r²SCAN+SOC gives Sc2In2S(11-20) (R-3m) (3.5 Å slab) a work function of 3.76 eV.
HSEsol gives TiHf2NbC4(11-20) (R3m) (4.8 Å slab) a work function of 3.90 eV.
r²SCAN+SOC gives ZrCuGeAs(100) (P4/nmm) (5.5 Å slab) a work function of 4.62 eV.
DFT-LDA predicts that HfNb3CN2(010) (Imm2) (11.1 Å slab) has a work function of 3.32 eV.
GGA-PBEsol predicts that a film, in (010) orientation, of AgAuCuSn (roughly 9 angstroms thick, using the ordered phase's crystallographic axes) has a work function of 4.58 eV.
HSE12s gives the (10-10) surface of Y2Co3Ge (P63/mmc) (9.0 Å film) (remark: doubtful: the cells may be in different spin or electronic states, so their differences needn't come from the stated change) a work function of 2.74 eV.
optB88-vdW predicts that the (11-20) surface of BaPtAl2 (R3m) (6.5 Å film) has a work function of 3.19 eV.
BLYP gives the (010) surface of Cs2PdAuO4 (Amm2) (7.8 Å film) a work function of 3.33 eV.
r²SCAN+D3(BJ)-ATM predicts that BaPdAg2Ga4(10-10) (R-3m) (3.8 Å slab) has a work function of 3.84 eV.
PBEsol+SOC gives the (10-11) surface of Fe3Ga2 (R-3m) (6.7 Å film) a work function of 4.34 eV.
r²SCAN+SOC predicts that La3RhIn3Sn2(10-10) (P-62m) (13.3 Å slab) has a work function of 3.14 eV.
GGA-PBEsol predicts that MgSc2Co(110) (P4/mmm) (6.6 Å slab) has a work function of 3.57 eV.
r²SCAN gives a film, in (110) orientation, of LaYAgCu (~8 Å thick) a work function of 3.04 eV.
GGA-PBEsol gives a film, in (111) orientation, of Y6Al2C (roughly 11 angstroms thick, using the ordered phase's crystallographic axes) a work function of 3.58 eV.
r²SCAN predicts that a (10-10) film of Y3PtIn3Sn2 (about 13 Å thick (on the ordered crystal's own axes)) has a work function of 3.55 eV.
BEEF-vdW gives the (110) surface of ZrNi2Sn (Fm-3m) (8.8 Å film) a work function of 4.25 eV.